Simulation summary

When a complex of an O vacancy and a substitutional C impurity at the O site in polar orthorhombic hafnium dioxide [No. 29] (charge +3, spin 1/2, on the O site with 3 Hf at a mean 2.10 Å and the O site with 4 Hf at a mean 2.18 Å, about C1 symmetry, nucleus: Hf with 6 O at 2.03 to 2.22 Å and 1 C at 2.32 Å, 2.32 Å from the atom with the most spin) is calculated with PBEsol on HSE06 geometries (remark: the electron may be partly the host's own; the isotropic part lacks core polarization), the A_iso(¹⁷⁷Hf) is -10.9 MHz and the ¹⁷⁷Hf anisotropic hyperfine parameter b (A∥ = a + 2b) is 2.16 MHz.